Crystal & Space group & Functional & Density [g cm⁻³] & E$_{hull}$ (compound itself excluded from the hull) [meV/atom] & Cohesive energy [eV/atom] \\
\hline
Cd$_{2}$Si$_{2}$SbAs$_{3}$ & C2 & r2SCAN+rVV10 & 5.18 & 35 & 3.15 \\